First-principles data

Task: estimate the HSE06 result for Li(Ag) (6-fold site) in Zr3Ag3S8 (R-3m, no. 166) (substitution level 1/6).
Answer: substitution energy -2.26 eV

Q: What does SCAN give for Pt(Cu) in CoNiCuAl2 (P3m1, no. 156) (substitution level 1/6) (remark: doubtful: it includes the strain energy of another functional's geometry)?
A: The substitution energy is -1.36 eV.

Task: estimate the HSE06 result for Ni substituting for Si in CaIrAl4Si2 (P4/mmm) (1 in 8).
Answer: substitution energy -0.49 eV

Q: What does HSE06 give for Sb substituting for Te (next to 3 Hg and 1 Zn) in Hg2Zn2S3Te (Pm) (1 in 4) (remark: doubtful: it includes the strain energy of another functional's geometry)?
A: The substitution energy is 1.08 eV.

Task: estimate the LDA result for P(S) in Cu2GeS2Te (Imm2, no. 44) (substitution level 1/10) (remark: doubtful: it includes the strain energy of another functional's geometry).
Answer: substitution energy 1.27 eV

Q: What does PBEsol give for Mg(In) in Sr3Ag9In2 (C2/m, no. 12) (substitution level 1/4)?
A: The substitution energy is 0.02 eV.

Q: What does r²SCAN give for Ge(Sb) (site 1 of 3) in Ga4AlSb5 (I-4m2, no. 119) (substitution level 1/15)?
A: The substitution energy is 0.84 eV.

Q: What does r²SCAN+D3(BJ) give for Br(S) (site 1 of 3) in HfSn2S6 (P-3m1, no. 164) (substitution level 1/24)?
A: The substitution energy is 0.23 eV.

Task: estimate the HSE06 result for Cd(Al) (site 2 of 2) in Ga2AlAs3 (R3, no. 146) (substitution level 1/4) (remark: doubtful: it includes the strain energy of another functional's geometry).
Answer: substitution energy 1.83 eV

Task: estimate the WC result for Re(W) in WMo2Cr (P4mm, no. 99) (substitution level 1/8) (remark: doubtful: it includes the strain energy of another functional's geometry).
Answer: substitution energy 0.09 eV

Task: estimate the SOGGA result for Cd(Zn) (12-fold site) in YPd4Zn8 (C2/m, no. 12) (substitution level 1/16) (remark: doubtful: it includes the strain energy of another functional's geometry).
Answer: substitution energy 0.48 eV

Task: estimate the HSE06 result for As(Te) (next to 2 Cd and 2 Zn) in Cd3ZnS2Te2 (Pmm2, no. 25) (substitution level 1/8).
Answer: substitution energy 1.65 eV